Computed values

## (La, N) co-substituted perovskite BaTiO3 (1 La on Ba sites and 1 N on O sites per 8 formula units), lowest arrangement found, stress-free, space group Cm, pseudocubic axes a ≤ b ≤ c
DFT-LDA results
remark: not checked against measurements; the cell is polar, so this may be a frozen ferroelectric's response; includes local shifts around the defects
P_ion (formal charges): 16.4 μC/cm2

## rutile TiO2 with 1 Dy for Ti and 1 Ta for Ti in 16 formula units, lowest arrangement found, stress-free, space group Cm, the ideal rutile cell's axes a ≤ b
DFT-LDA results
remark: not checked against measurements; the rutile cell can't hold a distortion that may lower it; functionals disagree on how polar it is; the cell is polar, so this may be a frozen ferroelectric's response; undoped rutile TiO2 comes out much too soft; includes local shifts around the defects
P_ion (formal charges): 4.7 μC/cm2

## rutile TiO2 supercell (16 formula units) with 2 Y and 1 W substituting for Ti atoms, lowest arrangement found, stress-free, space group P1, the ideal rutile cell's axes a ≤ b
r2SCAN+rVV10 results
remark: not checked against measurements; the rutile cell can't hold a distortion that may lower it; the cell is polar, so this may be a frozen ferroelectric's response; undoped rutile TiO2 comes out much too soft; includes local shifts around the defects
P_ion (formal charges): 11.6 μC/cm2

## (Sc, F) co-substituted perovskite BaTiO3 (1 Sc on Ti sites and 1 F on O sites per 8 formula units), lowest arrangement found, stress-free, space group Cm, pseudocubic axes a ≤ b ≤ c
DFT-LDA results
remark: not checked against measurements; the cell is polar, so this may be a frozen ferroelectric's response; includes local shifts around the defects
P_ion (formal charges): 17.4 μC/cm2

## BaTiO3 (perovskite, 8 f.u.) with Y-for-Ti substitution (×1) and interstitial H (×1), lowest arrangement found, stress-free, space group P1, pseudocubic axes a ≤ b ≤ c
GGA-PBEsol results
remark: not checked against measurements; the cell is polar, so this may be a frozen ferroelectric's response; includes local shifts around the defects
P_ion (formal charges): 23.9 μC/cm2

## (Y, Al) co-substituted perovskite BaTiO3 (2 Y on Ba sites and 2 Al on Ti sites per 8 formula units), one quasi-random cell, stress-free, space group Cm, pseudocubic axes a ≤ b ≤ c
r2SCAN+rVV10 results
remark: not checked against measurements; the cell is polar, so this may be a frozen ferroelectric's response; includes local shifts around the defects
P_ion (formal charges): 24.5 μC/cm2

## anatase TiO2 co-doped with 2 Y and 1 Mo on Ti sites per 16 formula units, lowest arrangement found, stress-free, space group P1, the ideal anatase cell's axes a ≤ b
GGA-PBEsol results
remark: not checked against measurements; the cell is polar, so this may be a frozen ferroelectric's response; includes local shifts around the defects
P_ion (formal charges): 7.7 μC/cm2

## perovskite BaZrO3 with 1 Mg for Ba in 8 formula units, stress-free, space group Amm2, pseudocubic axes a ≤ b ≤ c
r2SCAN+rVV10 results
remark: not checked against measurements; the cell is polar, so this may be a frozen ferroelectric's response; includes local shifts around the defects
P_ion (formal charges): 17.1 μC/cm2

## Ruddlesden-Popper Sr5Ti4O13 with 2 Al for Ti and 1 O vacancy in 2 formula units, lowest arrangement found, stress-free, space group C2, the ideal Ruddlesden-Popper cell's axes a ≤ b
GGA-PBEsol results
remark: not checked against measurements; the cell is polar, so this may be a frozen ferroelectric's response; includes local shifts around the defects
P_ion (formal charges): 3.3 μC/cm2

## Mg-doped rock-salt BaO (1 Mg replacing Ba in 16 formula units), stress-free, space group R3m, pseudocubic axes a ≤ b ≤ c
DFT-LDA results
remark: not checked against measurements; the cell is polar, so this may be a frozen ferroelectric's response; includes local shifts around the defects
P_ion (formal charges): 12.1 μC/cm2

## rutile-phase TiO2 doped substitutionally with 1 Lu in place of Ti and interstitially with 1 H per 16 formula units, lowest arrangement found, stress-free, space group P1, the ideal rutile cell's axes a ≤ b
DFT-LDA results
remark: not checked against measurements; the rutile cell can't hold a distortion that may lower it; the cell is polar, so this may be a frozen ferroelectric's response; undoped rutile TiO2 comes out much too soft; includes local shifts around the defects
P_ion (formal charges): 4.7 μC/cm2

## perovskite SrHfO3:(Bi,K) with 1 Bi and 1 K on the Sr sublattice, 8 formula units, lowest arrangement found, stress-free, space group Pm, pseudocubic axes a ≤ b ≤ c
DFT-LDA results
remark: not checked against measurements; the cell is polar, so this may be a frozen ferroelectric's response; includes local shifts around the defects
P_ion (formal charges): 5.5 μC/cm2